formula  space group  measured  theory  remark  E_f [eV per atom]
1:2 ordered perovskite barium magnesium niobium oxide  -  -  B3LYP  -  -3.19
ferberite (ferrous tungstate)  -  formation enthalpy = -1155 kJ/mol (298 K)  rVV10  -  -1.97
TlAsSe₂  P2₁/c, monoclinic  -  PBE+D3  -  -0.22
spinel cadmium selenochromite  Fd-3m, cubic  -  PBE+U  -  -0.63
In₄(P₂S₆)₃  P2₁/c, monoclinic  -  revPBE  it relaxed far from the starting structure  -0.34
La₃S₄  I-43d, cubic  formation enthalpy = -401 kcal/mol, or -2.48 eV/atom (298 K)  LAK  -  -2.40
Heusler Ru2TiSn  Fm-3m  -  MS2  -  -0.78
AlB2-type MnB2  P6/mmm  formation enthalpy = -94.2 kJ/mol, or -0.325 eV/atom (298 K)  LAK  -  -0.28